crystal & symmetry & theory & result \\
\hline
TiHf2C3 & P-3m1, #164 & r²SCAN & states at the Fermi level per eV per atom of its element (Hf 5d) 0.078; states at the Fermi level per eV per atom of its element (Ti 3d) 0.13; states at the Fermi level per eV per atom of its element (C 2p) 0.15 \\
CaLaGa2 & Fm-3m & r²SCAN & absorption of a small sphere in water (400 to 700 nm) 14 μm²/μm³; absorption of a small sphere in water (700 to 1350 nm) 6.1 μm²/μm³ \\
BiYSe3 & R3m, #160 & r²SCAN+SOC & r2SCAN gap with the coupling 0.57 eV \\
Eu3US6 & R-3 & r²SCAN+rVV10 & field gradient Vzz (Eu) -7.09 ×10²¹ V/m²; field gradient's asymmetry (Eu) 0.06; quadrupole coupling size (Eu) 155 MHz; highest NQR line (Eu) 46.4 MHz \\
Bi2YRb3S6 & C2/m, #12 & r²SCAN+rVV10 shifted to the HSE06 gap & refractive index at long wavelengths 2.52; electronic permittivity 6.33; refractive index at 589 nm 2.73; birefringence at long wavelengths 0.210; birefringence at 589 nm 0.291; Abbe number 9.0 \\
BiMgSrH & P4/nmm, #129 & r²SCAN & elastic constant (C11) 84.5 GPa; elastic constant (C12) 13.3 GPa; elastic constant (C13) 22.3 GPa; elastic constant (C33) 43.6 GPa; elastic constant (C44) 28.2 GPa; elastic constant (C66) 21.8 GPa \\
ZrBa4Se6 & R-3c, #167 & r²SCAN+rVV10 & shear modulus 25.6 GPa; Young's modulus 64.2 GPa; Poisson ratio 0.25; density 5.33 g/cm³; hydrostatic bulk modulus 42.8 GPa; universal anisotropy index 0.17 \\
HgNa2SiS4 & I-4, #82 & r²SCAN+rVV10 shifted to the HSE06 gap & refractive index at 589 nm (across c) 2.27; refractive index at 589 nm (along c) 2.23 \\